DFT results

[r²SCAN] non-crystalline In–Ga–Zn oxide with [In]:[Ga]:[Zn] = 1:1:2, In atom (bonded to 6 O; 3.15 Å from the defect) at an O vacancy holding two H (charge 0; as two H on metals; the missing O was bonded to 1 Ga and 2 Zn; nearest metals Ga at 1.9 Å, Zn at 1.9 Å, Zn at 2.1 Å, Zn at 3.1 Å and Ga at 3.3 Å) (remark: not checked against measurements; a learned potential made the glass; with the core hole its sign may differ): initial-state In 1s binding-energy shift (relative to its element's mean in the defect-free film) = -0.19 eV, initial-state In 1s binding-energy shift (relative to the same atom without the defect) = 0.01 eV
[r²SCAN] amorphous form of In2O3, In atom (bonded to 5 O; 2.83 Å from the defect) at interstitial H (charge +1; as a hydroxyl; nearest metals In at 2.4 Å, In at 2.7 Å, In at 2.7 Å, In at 2.8 Å and In at 2.8 Å) (remark: not checked against measurements; a learned potential made the glass; without the cell's charged background, about 0.2 eV higher per unit of positive charge; with the core hole its sign may differ): initial-state In 1s binding-energy shift (relative to its element's mean in the defect-free film) = -0.28 eV, initial-state In 1s binding-energy shift (relative to the same atom without the defect) = 0.14 eV